Simulation summary

SiO2(101) (α-cristobalite) with 2.4 trimethylsiloxy groups and 2.4 OH per nm², reaction O-H* + AlMe3 → O-AlMe2* + CH4 (first ligand exchange), 1.63 nm² supercell | HSE06-D3(BJ)//r²SCAN+rVV10 with a ωB97M-V cluster correction (remark: r2SCAN+rVV10 missed its lab check on barriers) | E(TS) − E(adsorbed reactants): 0.64 eV | relative energy of the TS (separated reactants = 0): -0.33 eV | ΔE‡_rev (adsorbed products → TS): 1.68 eV
H-terminated Ge(111) (one H per surface Ge atom), etch step (*Ge)3Ge(OH) + H2O(g) → (*Ge)2Ge(OH)2 + *GeH (H2O breaking the Ge-Ge back bond), 1.25 nm² surface cell | HSE06-D3(BJ)//r²SCAN+rVV10 with a ωB97M-V cluster correction (remark: r2SCAN+rVV10 missed its lab check on barriers) | E(TS) − E(adsorbed reactants): 2.26 eV | relative TS energy (separated reactants = 0): 1.92 eV | activation energy of the reverse reaction: 1.26 eV